| crystal | space group | case | theory | remark | result |
|---|---|---|---|---|---|
| BaTiAs2O8 | P-3 | Cl substituting for O (4-fold site), 1 in 24 | r²SCAN+rVV10 | - | total magnetic moment per cell 1 Bohr magnetons; highest spin magnetic moment among all atomic sites 0.257 Bohr magnetons |
| wolframite-type NbO4Sc | - | calcium substitutional on scandium, on 1 of 4 sublattice sites | DFT-r2SCAN | - | total magnetic moment per cell 1 Bohr magnetons; highest spin magnetic moment among all atomic sites 0.104 Bohr magnetons |
| triclinic Bi3O7Sb | P-1, no. 2 | magnesium substitutional on bismuth (6-fold site), on 1 of 12 sublattice sites | DFT-PBEsol | doubtful | total magnetic moment per cell 0.239 Bohr magnetons; highest spin magnetic moment among all atomic sites 0.019 Bohr magnetons |
| monoclinic Al3As5Ga3P | Pm, no. 6 | neutral vacant gallium site (next to 3 As and 1 P), 24-atom simulation cell | DFT-r2SCAN | - | total magnetic moment per cell 1.043 Bohr magnetons; highest spin magnetic moment among all atomic sites 0.292 Bohr magnetons |
| monoclinic MnO5Se2 | C2/c, no. 15 | neutral vacant manganese site, 32-atom simulation cell | DFT-PBEsol | - | total magnetic moment per cell 13 Bohr magnetons; highest spin magnetic moment among all atomic sites 4.100 Bohr magnetons |
| tetragonal Ag2AlBSe4 | I-4, no. 82 | bromine substitutional on selenium, on 1 of 16 sublattice sites | DFT (LDA) | doubtful: the moment doesn't fit the electron count, so bands are partly filled on this k-mesh | total magnetic moment per cell 0.766 Bohr magnetons; highest spin magnetic moment among all atomic sites 0.129 Bohr magnetons |
| rhombohedral LuO3Y | R3c, no. 161 | neutral vacant lutetium site, 30-atom simulation cell | DFT-r2SCAN | - | total magnetic moment per cell 3 Bohr magnetons; highest spin magnetic moment among all atomic sites 0.712 Bohr magnetons |
| tetragonal F4NiRb2 | I4/mmm, no. 139 | neutral vacant nickel site, 28-atom simulation cell | AM05 | - | total magnetic moment per cell 0.000 Bohr magnetons; highest spin magnetic moment among all atomic sites 1.093 Bohr magnetons |
| trigonal CdHgTe3Zn | P3m1, no. 156 | gallium substitutional on cadmium (site 2 of 2), on 1 of 8 sublattice sites | DFT-PBEsol | doubtful | total magnetic moment per cell 0.476 Bohr magnetons; highest spin magnetic moment among all atomic sites 0.085 Bohr magnetons |
| TaVO5 | Pnma | Ru substituting for Ta, 1 in 4 | DFT-PBEsol | doubtful: the moment doesn't fit the electron count, so bands are partly filled on this k-mesh | total magnetic moment per cell 2.5 Bohr magnetons; highest spin magnetic moment among all atomic sites 1.031 Bohr magnetons |
| trigonal CsSb2TlZn2 | P-3m1, no. 164 | neutral antisite zinc on the antimony sublattice, 24-atom simulation cell | r²SCAN+rVV10 | doubtful: the moment doesn't fit the electron count, so bands are partly filled on this k-mesh | total magnetic moment per cell 0.889 Bohr magnetons; highest spin magnetic moment among all atomic sites 0.088 Bohr magnetons |
| quadruple perovskite CaCu3Mn4O12 | - | antimony substitutional on manganese, on 1 of 8 sublattice sites | DFT-r2SCAN | doubtful: the run may have ended in a false, metastable or unconverged electronic or spin state | total magnetic moment per cell 27.97 Bohr magnetons |
| GeCu2O4 | C2/c | S substituting for O, 1 in 16 | rev-vdW-DF2 | doubtful | total magnetic moment per cell 0.111 Bohr magnetons; highest spin magnetic moment among all atomic sites 0.536 Bohr magnetons |
| trigonal S2SeZn3 | P31m, no. 157 | antimony substitutional on zinc (next to 4 S), 16.7% Sb-doped | DFT-HSE06 | doubtful: the cells may be in different spin or electronic states, so their differences needn't come from the stated change | total magnetic moment per cell 0.000 Bohr magnetons; highest spin magnetic moment among all atomic sites 0.000 Bohr magnetons |
| trigonal Al4Ga4SSe7 | P3m1, no. 156 | neutral antisite selenium on the gallium sublattice (site 1 of 4), 48-atom simulation cell | DFT (LDA) | doubtful: the moment doesn't fit the electron count, so bands are partly filled on this k-mesh | total magnetic moment per cell 0.858 Bohr magnetons; highest spin magnetic moment among all atomic sites 0.321 Bohr magnetons |
| FrPbF3 | R3c | Ga substituting for Pb, 1 in 6 | TASK | - | total magnetic moment per cell 1.004 Bohr magnetons; highest spin magnetic moment among all atomic sites 0.551 Bohr magnetons |
| cubic perovskite KO3Ta | - | rhodium substitutional on tantalum, on 1 of 8 sublattice sites | DFT-r2SCAN | - | total magnetic moment per cell 2 Bohr magnetons; highest spin magnetic moment among all atomic sites 0.968 Bohr magnetons |
| Zn2SeTe | P3m1 | neutral Zn vacancy (site 4 of 8), 48-atom cell | DFT-PBEsol | doubtful: the moment doesn't fit the electron count, so bands are partly filled on this k-mesh | total magnetic moment per cell 0.815 Bohr magnetons; highest spin magnetic moment among all atomic sites 0.103 Bohr magnetons |
| chalcopyrite CuAlS2 | I-42d | Cr substituting for Al, 1 in 10 | PBEsol+SOC | - | total magnetic moment per cell 3 Bohr magnetons; highest spin magnetic moment among all atomic sites 2.939 Bohr magnetons; largest single-atom μ_orb (magnitude) 0.009 Bohr magnetons |
| tetragonal BiCl5Cs2 | I4mm, no. 107 | neutral chlorine interstitial, 32-atom simulation cell | DFT-r2SCAN | - | total magnetic moment per cell 1 Bohr magnetons; highest spin magnetic moment among all atomic sites 0.168 Bohr magnetons |
| Mg2SiO4 | Cmc21 | Mo substituting for Si, 1 in 6 | mBEEF | - | total magnetic moment per cell 2 Bohr magnetons |
| α-MoNiO4 | - | magnesium substitutional on nickel (site 1 of 2), on 1 of 4 sublattice sites | DFT-r2SCAN | - | total magnetic moment per cell 5.998 Bohr magnetons; highest spin magnetic moment among all atomic sites 1.653 Bohr magnetons |
| orthorhombic Ag2HfRb2S4 | C222, no. 21 | strontium substitutional on rubidium, on 1 of 8 sublattice sites | DFT-PBEsol | doubtful | total magnetic moment per cell 0.210 Bohr magnetons; highest spin magnetic moment among all atomic sites 0.017 Bohr magnetons |
| skippenite (Bi2Se2Te) | - | molybdenum substitutional on bismuth, on 1 of 14 sublattice sites | r²SCAN+rVV10 | - | total magnetic moment per cell 3 Bohr magnetons; highest spin magnetic moment among all atomic sites 2.266 Bohr magnetons |